Simulation summary

Ba4InSn3 (Pmm2), 119Sn Mössbauer spectrum / r2SCAN / site-averaged isomer shift δ_IS (CaSnO3 or SnO2 reference) 2.01 mm/s
V-Cr-Co compound V5Cr4Co (P4/mmm) / r2SCAN / DOS(E_F) 0.81 per eV per atom